Calculated properties

Within RPBE on r²SCAN geometries, Ru diffusing by the vacancy mechanism in C1 Nb1 [Fm-3m] (substituting for Nb, as a complex with a vacant Nb site) (remark: the same calculation in r2SCAN missed its lab check; the ideal crystal is unstable in this method) is found to have an activation energy of diffusion at a fixed vacancy concentration of 3.92 eV.
Within PBEsol on r²SCAN geometries, Ru diffusing by the vacancy mechanism in C1 Ti1 [Fm-3m] (substituting for Ti, as a complex with a vacant Ti site) (remark: the same calculation in r2SCAN missed its lab check; an upper bound; a lower path may be missing) is found to have an activation energy of diffusion at a fixed vacancy concentration of 4.76 eV.
Ru migration by the vacancy mechanism in NiSi [Pnma] (on Ni's site, paired with a vacancy of Ni, axes b < a < c) was studied in optB86b-vdW on r²SCAN geometries (remark: the same calculation in r2SCAN missed its lab check), where its activation energy of diffusion at a fixed vacancy concentration equals 2.67 eV.
Ni diffusing by the vacancy mechanism in Al2 Cu1 [I4/mcm] (substituting for Al, as a complex with a vacant Al site) was studied in RPBE on r²SCAN geometries (remark: the same calculation in r2SCAN missed its lab check), where its activation energy of diffusion at a fixed vacancy concentration equals 0.57 eV.
Na diffusing by the vacancy mechanism in Co1 Si2 [Fm-3m] (substituting for Si, as a complex with a vacant Si site) was studied in optB86b-vdW on r²SCAN geometries (remark: the same calculation in r2SCAN missed its lab check), where its activation energy of diffusion at a fixed vacancy concentration equals 0.74 eV.
Within optB86b-vdW on r²SCAN geometries, W diffusing by the vacancy mechanism in N1 Ta2 [P-31m] (substituting for Ta, as a complex with a vacant Ta site) (remark: the same calculation in r2SCAN missed its lab check) is found to have an activation energy of diffusion at a fixed vacancy concentration of 3.44 eV.
Within r²SCAN, Si diffusing by the vacancy mechanism in C1 Ta1 [Fm-3m] (substituting for C, as a complex with a vacant C site) (remark: this method missed its lab check) is found to have an activation energy of diffusion at a fixed vacancy concentration of 3.16 eV.
Within optB86b-vdW on r²SCAN geometries, Co diffusing by the vacancy mechanism in B2 Ti1 [P6/mmm] (substituting for Ti, as a complex with a vacant Ti site) (remark: the same calculation in r2SCAN missed its lab check; may not be converged with the cell's size) is found to have an activation energy of diffusion at a fixed vacancy concentration of 4.79 eV.
Within RPBE on r²SCAN geometries, Co diffusing by the vacancy mechanism in Ru1 Ti1 [Pm-3m] (substituting for Ti, as a complex with a vacant Ti site) (remark: the same calculation in r2SCAN missed its lab check; an upper bound) is found to have an activation energy of diffusion at a fixed vacancy concentration of 2.68 eV.
Within optB86b-vdW on r²SCAN geometries, Cu migration by the vacancy mechanism in TaB2 [P6/mmm] (on Ta's site, paired with a vacancy of Ta) (remark: the same calculation in r2SCAN missed its lab check) is found to have an activation energy of diffusion at a fixed vacancy concentration of 5.04 eV.
Mn diffusing by the vacancy mechanism in Al1 Ni1 [Pm-3m] (substituting for Al, as a complex with a vacant Al site) was studied in r²SCAN (remark: this method missed its lab check), where its activation energy of diffusion at a fixed vacancy concentration equals 2.13 eV.
Within optB86b-vdW on r²SCAN geometries, Al diffusing by the vacancy mechanism in N1 Nb1 [P-6m2] (substituting for N, as a complex with a vacant N site) (remark: the same calculation in r2SCAN missed its lab check; an upper bound) is found to have an activation energy of diffusion at a fixed vacancy concentration of 2.66 eV.